| Formula | Space group | Method | Lowest optical phonon frequency at Γ (imaginary shown as negative) [cm^-1] |
|---|---|---|---|
| Fe2Co2Ni | R3m | MACE-MPA-0 (machine-learned potential) | 58.26 |
| Pd8Zn2As | Immm | DFT (PBEsol) | 15.83 |
| Y6Au5Sn | Cmmm | DFT (PBEsol) | 17.10 |
| Ba₃Ag₂Sn₂ | C2/m | MACE-MPA-0 (machine-learned potential) | 45.71 |
| CdSn₂O₂Br₂ | C2/m | DFT (LDA) | 54.81 |
| RuNbO4 | P-421m | DFT (PBEsol) | 137.0 |
| Sc₂HfGe₂ | P4/mbm | DFT (PBEsol) | 84.27 |
| Hf₄PtS₁₀ | C2/m | rVV10 | 38.46 |
| FeNbGe₂ | P4/nmm | DFT (r2SCAN) | 105.3 |
| TlCl2Br | Cm | PET-OMat-S+D3(BJ) (machine-learned potential) | 33.15 |
| Na2TiTeO6 | R-3 | MACE-MPA-0 (machine-learned potential) | 47.69 |
| WRh3 | Pmmn | DFT (PBEsol) | 127.2 |
| Cd₂HgSe₂Te | P3m1 | DFT (PBEsol) | 21.94 |
| CuInTe₂ | Pmn2₁ | PET-OMat-S+D3(BJ) (machine-learned potential) | 32.45 |
| Fe3Co3Pt2Ni2 | P4mm | DFT (PBEsol) | 68.56 |
| Ta5Rh4Pt | P4/mmm | DFT (PBEsol) | 46.44 |
| La3Rh2NiSn3 | P-62m | DFT (PBEsol) | 84.42 |
| Mg₃WRh₄ | I4/mmm | MACE-MPA-0 (machine-learned potential) | 62.01 |
| CaAu₂GaAl | I4̄m2 | DFT (PBEsol) | 60.10 |
| TiIr₂Ga | I4/mmm | PET-MAD-S 1.6 (machine-learned potential) | 111.0 |
| In₄Ga₃Te₆Se | P1̄ | MACE-MPA-0 (machine-learned potential) | 37.65 |
| ZrNbMn2 | Fm-3m | SevenNet-l3i5 (machine-learned potential) | 103.0 |
| MnRhAs | P6₃mc | PET-OMat-S (machine-learned potential) | 68.65 |
| Sc₃RhIn₃Sn₂ | P6̄2m | PET-OMAD-S (machine-learned potential) | 68.44 |